DFT results

aqueous cleavage of the Sb-O bond of Sb(OH)2-OSb(OH)2 (a cluster model of the native oxide of a III-V compound of Sb) by H3PO4, 3 additional explicit water molecules, 1 M etchant, associative mechanism by ωB97M-V/SMD//B3LYP-D4 (remark: this method missed its lab check; no saddle was found, so a constrained structure stands in for it) => electronic energy of the second transition state relative to the separated reactants (Sb-O breaks) -55.8 kJ/mol
breaking of the Mo-O bond in a cluster model of MoO3, MoO2(OH)-OMoO2OH, on reaction with HBr in the aqueous phase, 3 more waters included explicitly, 1 mol dm⁻³ etchant with its components already associated, metal first takes up the new ligand by ωB97M-V/SMD//B3LYP-D4 (remark: this method missed its lab check; the vibrations don't confirm a saddle; includes the metal's uptake of water; the metal may hold too few waters; forms with a further bridge, which can be much lower, were left out) => electronic energy of the second transition state relative to the separated reactants (Mo-O breaks) -20.3 kJ/mol
breaking of the Sn-O bond in a cluster model of SnO2, Sn(OH)2F-OSn(OH)3, on reaction with HF in the aqueous phase, explicit solvation by 3 further H2O, 1 mol dm⁻³ etchant, mechanism in which the metal first coordinates the new ligand by ωB97M-V/SMD//B3LYP-D4 (remark: this method missed its lab check; no saddle was found, so a constrained structure stands in for it; includes the metal's uptake of water; the metal may hold too few waters; forms with a further bridge, which can be much lower, were left out) => electronic energy of the second transition state relative to the separated reactants (Sn-O breaks) -143.0 kJ/mol
aqueous germanium–hydrogen bond oxidation in the Ge(SiH3)F2–H cluster model of SiGe with HO2⁻ as the oxidizing agent, 3 more waters included explicitly, 1 mol dm⁻³ etchant, oxidation proceeds stepwise by ωB97M-V/SMD//B3LYP-D4 (remark: this method missed its lab check; probably too high, as this functional overestimates saddles with a long O-O bond) => electronic energy of the second transition state relative to the separated reactants (H-O forms, Ge-H breaks and O-O breaks) 30.1 kJ/mol
Si-Si bond scission by HF2⁻(aq) at the SiH2-SiH2 unit of cyclo-SiH2(SiH2)4 (a molecular model of a-Si), 3 additional explicit water molecules, 1 M etchant, associative mechanism by ωB97M-V/SMD//B3LYP-D4 (remark: this method missed its lab check; no saddle was found, so a constrained structure stands in for it) => electronic energy of the second transition state relative to the separated reactants (Si-Si breaks) 25.3 kJ/mol, electronic energy of the third transition state relative to the separated reactants (Si-F forms and 2 H transfers) 25.3 kJ/mol